Compound, Symmetry, Case, Method, Result
Hf2PdN, Cmcm, +3% uniaxial strain along [100], MACE-MPA-0 (machine-learned potential), volume 15.1 A^3/atom
Mo2WAl, P4/mmm, -, DFT-r2SCAN, bulk modulus K 236 GPa
Al₄InGaP₄As₂, Cm, -, B3LYP, calculated smallest direct gap 2.873 eV
La₂Ni₂Au, Cmmm, (001) in-plane biaxial strain of -2.4%, PBEsol+DMFT, largest paramagnetic-state d-shell local moment at long times 0.076 Bohr magnetons; maximum instantaneous local moment of a d shell 0.998 Bohr magnetons; quasiparticle mass renormalisation 1.168